Simulation summary

Hf3Ta3Ir10 [P2/m, #10] | BEEF-vdW (remark: doubtful: it includes the strain energy of another functional's geometry) | energy of mixing from Hf3Ir5 and Ta3Ir5 in the Pbam structure: 6.107 meV/atom